compound & case & theory & remark & result \\
\hline
amorphous phase of GeSe2 & one He atom, single-cell bottleneck, center-to-nearest-atom distance 2.31 Å in the pristine glass, closest approach 2.67 Å between He and Se & r²SCAN+rVV10 & not checked against measurements; a learned potential made the glass & permeation barrier (highest point on the lowest-barrier path through the glass, relative to the free gas) 0.40 eV; E_a for diffusion (highest transition state on the easiest route through the glass vs. the most stable site) 0.42 eV; ΔE_ZPE for the barrier to permeation 0.04 eV \\
amorphous Nb2O5 & one N2 molecule, at one cell's bottleneck, in a ring of 6 Nb and 6 O atoms, centred 1.72 Å from the nearest atom of the undisturbed glass, closest contact N to O 2.41 Å & rev-vdW-DF2 on r²SCAN+rVV10 geometries & not checked against measurements; a learned potential made the glass & permeation barrier (highest point on the lowest-barrier path through the glass, relative to the free gas) 1.92 eV; E_a for diffusion (highest transition state on the easiest route through the glass vs. the most stable site) 1.82 eV \\
amorphous ZrSiO4 & one N2 molecule, at one cell's bottleneck, in a ring of 5 Zr, 4 Si and 9 O atoms, centred 1.87 Å from the nearest atom of the undisturbed glass, closest contact N to O 2.45 Å & PBE0-D3(BJ) on r²SCAN+rVV10 geometries & not checked against measurements; a learned potential made the glass; bonds of the glass change & permeation barrier (highest point on the lowest-barrier path through the glass, relative to the free gas) 1.39 eV; E_a for diffusion (highest transition state on the easiest route through the glass vs. the most stable site) 1.16 eV \\
borosilicate glass with four B to 15 Si (modelled as Si30B8O72) & one N2 molecule, at one cell's bottleneck, in a ring of 6 Si, 2 B and 8 O atoms, centred 1.99 Å from the nearest atom of the undisturbed glass, closest contact N to O 2.64 Å & rev-vdW-DF2 on r²SCAN+rVV10 geometries & not checked against measurements; the glass is a bond-switching model & permeation barrier (highest point on the lowest-barrier path through the glass, relative to the free gas) 0.76 eV; E_a for diffusion (highest transition state on the easiest route through the glass vs. the most stable site) 1.04 eV \\
amorphous phase of La2Si2O7 & one He atom & r²SCAN on r²SCAN+rVV10 geometries & not checked against measurements; a learned potential made the glass & activation energy for permeation, from the gas phase to the top of the easiest path through the glass (median of 5 cells) 0.96 eV; activation energy for diffusion, from the most stable site to the top of the easiest path through the glass (median of 5 cells) 0.92 eV \\
borophosphosilicate glass (BPSG) with 3 B and 2 P atoms per 14 Si atoms (Si28B6P4O75 cell) & one NO molecule, at one cell's bottleneck, in a ring of 7 Si, 1 B, 1 P and 9 O atoms, centred 2.21 Å from the nearest atom of the undisturbed glass, closest contact N to B 2.52 Å & rev-vdW-DF2 on r²SCAN+rVV10 geometries & not checked against measurements; the glass is a bond-switching model; the search can miss sites where the gas takes an electron or reacts & permeation barrier (highest point on the lowest-barrier path through the glass, relative to the free gas) 0.52 eV; E_a for diffusion (highest transition state on the easiest route through the glass vs. the most stable site) 0.81 eV \\
amorphous AlN & one Ar atom, at one cell's bottleneck, in a ring of 6 Al and 6 N atoms, centred 1.68 Å from the nearest atom of the undisturbed glass, closest contact Ar to N 2.36 Å & PBE0-D3(BJ) on r²SCAN+rVV10 geometries & not checked against measurements; a learned potential made the glass; bonds of the glass change; a lower path may be missing & permeation barrier (highest point on the lowest-barrier path through the glass, relative to the free gas) 7.16 eV; E_a for diffusion (highest transition state on the easiest route through the glass vs. the most stable site) 4.03 eV \\
phosphosilicate glass (P/Si molar ratio 0.125, simulated as Si32P4O74) & one NO molecule, at one cell's bottleneck, in a ring of 6 Si, 2 P and 8 O atoms, centred 1.5 Å from the nearest atom of the undisturbed glass, closest contact N to O 2.16 Å & r²SCAN+rVV10 & not checked against measurements; the glass is a bond-switching model; the search can miss sites where the gas takes an electron or reacts & permeation barrier (highest point on the lowest-barrier path through the glass, relative to the free gas) 0.76 eV; E_a for diffusion (highest transition state on the easiest route through the glass vs. the most stable site) 1.11 eV; ΔE_ZPE for the barrier to permeation 0.05 eV \\
amorphous phase of MgAl2O4 & one triplet O2 molecule, at one cell's bottleneck, in a ring of 4 Al, 1 Mg and 5 O atoms, centred 1.93 Å from the nearest atom of the undisturbed glass, closest contact O to Al 2.22 Å & rev-vdW-DF2 on r²SCAN+rVV10 geometries & not checked against measurements; a learned potential made the glass; bonds of the glass change; the search can miss sites where the gas takes an electron or reacts; for the intact gas, which may also react with the glass; the gas is partly an ion, which semilocal DFT favours; some of the gas's spin passes to the glass; one of the path's saddles is unconfirmed, so the barrier may be too low; a lower path may be missing & permeation barrier (highest point on the lowest-barrier path through the glass, relative to the free gas) 4.58 eV; E_a for diffusion (highest transition state on the easiest route through the glass vs. the most stable site) 3.36 eV \\
amorphous phase of SnO2 & one Ne atom & r²SCAN on r²SCAN+rVV10 geometries & not checked against measurements; a learned potential made the glass & activation energy for permeation, from the gas phase to the top of the easiest path through the glass (median of 5 cells) 2.86 eV; activation energy for diffusion, from the most stable site to the top of the easiest path through the glass (median of 5 cells) 2.23 eV \\
amorphous phase of Ta2O5 & one Ne atom, at one cell's bottleneck, in a ring of 5 Ta and 5 O atoms, centred 1.79 Å from the nearest atom of the undisturbed glass, closest contact Ne to O 2.19 Å & PBE0-D3(BJ) on r²SCAN+rVV10 geometries & not checked against measurements; a learned potential made the glass & permeation barrier (highest point on the lowest-barrier path through the glass, relative to the free gas) 2.18 eV; E_a for diffusion (highest transition state on the easiest route through the glass vs. the most stable site) 2.03 eV \\
amorphous phase of TiSi2O6 & one HCl molecule, at one cell's bottleneck, in a ring of 1 Ti, 7 Si and 8 O atoms, centred 1.75 Å from the nearest atom of the undisturbed glass, closest contact H to O 1.73 Å & r²SCAN+rVV10 & not checked against measurements; a learned potential made the glass; for the intact gas, which may also react with the glass & permeation barrier (highest point on the lowest-barrier path through the glass, relative to the free gas) 1.24 eV; E_a for diffusion (highest transition state on the easiest route through the glass vs. the most stable site) 1.82 eV; ΔE_ZPE for the barrier to permeation 0.07 eV \\
amorphous Y2Si2O7 & one Ar atom, at one cell's bottleneck, in a ring of 3 Y, 2 Si and 5 O atoms, centred 1.37 Å from the nearest atom of the undisturbed glass, closest contact Ar to O 2.49 Å & rev-vdW-DF2 on r²SCAN+rVV10 geometries & not checked against measurements; a learned potential made the glass; bonds of the glass change & permeation barrier (highest point on the lowest-barrier path through the glass, relative to the free gas) 3.90 eV; E_a for diffusion (highest transition state on the easiest route through the glass vs. the most stable site) 3.07 eV \\
amorphous phase of MgSiO3 & one Kr atom & rev-vdW-DF2 on r²SCAN+rVV10 geometries & not checked against measurements; a learned potential made the glass; in some cells a lower path may be missing, or counted from a lower form of the glass, or one of the path's saddles is unconfirmed, so the barrier may be too low & activation energy for permeation, from the gas phase to the top of the easiest path through the glass (median of 5 cells) 4.32 eV; activation energy for diffusion, from the most stable site to the top of the easiest path through the glass (median of 5 cells) 3.59 eV \\
amorphous phase of CaMgSi2O6 & one N2 molecule, at one cell's bottleneck, in a ring of 2 Ca, 1 Mg, 4 Si and 7 O atoms, centred 2.17 Å from the nearest atom of the undisturbed glass, closest contact N to O 2.43 Å & r²SCAN on r²SCAN+rVV10 geometries & not checked against measurements; a learned potential made the glass; bonds of the glass change & permeation barrier (highest point on the lowest-barrier path through the glass, relative to the free gas) 1.94 eV; E_a for diffusion (highest transition state on the easiest route through the glass vs. the most stable site) 2.05 eV \\
amorphous HfAl2O5 & one H2 molecule, at one cell's bottleneck, in a ring of 3 Al, 2 Hf and 5 O atoms, centred 1.85 Å from the nearest atom of the undisturbed glass, closest contact H to O 1.79 Å & rev-vdW-DF2 on r²SCAN+rVV10 geometries & not checked against measurements; a learned potential made the glass; for the intact gas, which may also react with the glass & permeation barrier (highest point on the lowest-barrier path through the glass, relative to the free gas) 1.51 eV; E_a for diffusion (highest transition state on the easiest route through the glass vs. the most stable site) 1.30 eV \\
amorphous phase of GeO2 & one H2O molecule, single-cell bottleneck, center-to-nearest-atom distance 2.43 Å in the pristine glass, closest approach 1.84 Å between H and O & PBE0-D3(BJ) on r²SCAN+rVV10 geometries & not checked against measurements; a learned potential made the glass; the gas only turns or shifts at the saddle; a lower path may be missing & permeation barrier (highest point on the lowest-barrier path through the glass, relative to the free gas) 0.15 eV; E_a for diffusion (highest transition state on the easiest route through the glass vs. the most stable site) 0.68 eV \\
amorphous phase of Y2O3 & one Ar atom & r²SCAN+rVV10 & not checked against measurements; a learned potential made the glass; in some cells a lower path may be missing, or the gas only turns or shifts at the saddle, or the barrier is only a lower bound for its path, or one of the path's saddles is unconfirmed, so the barrier may be too low, or what the saddle joins is unconfirmed, or the top is approximate, as no saddle converged & activation energy for permeation, from the gas phase to the top of the easiest path through the glass (median of 5 cells) 3.88 eV; median ZPE-corrected permeation barrier over 5 cells, from the free gas to the highest point of the easiest path through the amorphous network 3.91 eV; activation energy for diffusion, from the most stable site to the top of the easiest path through the glass (median of 5 cells) 2.80 eV; ZPE-corrected diffusion barrier (highest point on the lowest-barrier path through the glass, relative to the most stable site, median of 5 cells) 2.80 eV \\
amorphous phase of In2O3 & one He atom, at one cell's bottleneck, in a ring of 3 In and 3 O atoms, centred 1.84 Å from the nearest atom of the undisturbed glass, closest contact He to O 1.99 Å & r²SCAN on r²SCAN+rVV10 geometries & not checked against measurements; a learned potential made the glass; bonds of the glass change & permeation barrier (highest point on the lowest-barrier path through the glass, relative to the free gas) 1.95 eV; E_a for diffusion (highest transition state on the easiest route through the glass vs. the most stable site) 1.43 eV \\
a-Si:H with 10 at.% H (H12Si108 model) & one NH3 molecule, at one cell's bottleneck, in a ring of 16 Si atoms, centred 0.81 Å from the nearest atom of the undisturbed glass, closest contact H to H 1.64 Å & r²SCAN+rVV10 & not checked against measurements; a learned potential made the glass; for the intact gas, which may also react with the glass & permeation barrier (highest point on the lowest-barrier path through the glass, relative to the free gas) 1.06 eV; E_a for diffusion (highest transition state on the easiest route through the glass vs. the most stable site) 2.22 eV; ΔE_ZPE for the barrier to permeation 0.12 eV \\
a-SiO_x with x = 1.75 (simulation cell: Si40O70) & one HF molecule, single-cell bottleneck, center-to-nearest-atom distance 2.72 Å in the pristine glass, closest approach 2.05 Å between H and O & r²SCAN on r²SCAN+rVV10 geometries & not checked against measurements; the glass is a bond-switching model & permeation barrier (highest point on the lowest-barrier path through the glass, relative to the free gas) -0.11 eV; E_a for diffusion (highest transition state on the easiest route through the glass vs. the most stable site) 0.41 eV \\
amorphous phase of GeSe & one N2 molecule, at one cell's bottleneck, in a ring of 11 Ge and 5 Se atoms, centred 1.8 Å from the nearest atom of the undisturbed glass, closest contact N to Se 2.88 Å & r²SCAN+rVV10 & not checked against measurements; a learned potential made the glass; the top is approximate, as no saddle converged & permeation barrier (highest point on the lowest-barrier path through the glass, relative to the free gas) 1.34 eV; E_a for diffusion (highest transition state on the easiest route through the glass vs. the most stable site) 1.12 eV; ΔE_ZPE for the barrier to permeation 0.04 eV \\
amorphous phase of Zr2Al2O7 & one Kr atom, single-cell bottleneck, center-to-nearest-atom distance 1.01 Å in the pristine glass, closest approach 2.64 Å between Kr and O & PBE0-D3(BJ) on r²SCAN+rVV10 geometries & not checked against measurements; a learned potential made the glass; bonds of the glass change; the gas only turns or shifts at the saddle; the barrier is only a lower bound for its path; a lower path may be missing & permeation barrier (highest point on the lowest-barrier path through the glass, relative to the free gas) 6.49 eV; E_a for diffusion (highest transition state on the easiest route through the glass vs. the most stable site) 4.73 eV \\
compacted amorphous SiO2 & one NO molecule, at one cell's bottleneck, in a ring of 10 Si and 10 O atoms, centred 2.04 Å from the nearest atom of the undisturbed glass, closest contact N to O 2.23 Å & rev-vdW-DF2 on r²SCAN+rVV10 geometries & not checked against measurements; the glass is a bond-switching model; the search can miss sites where the gas takes an electron or reacts & permeation barrier (highest point on the lowest-barrier path through the glass, relative to the free gas) 1.62 eV; E_a for diffusion (highest transition state on the easiest route through the glass vs. the most stable site) 1.71 eV \\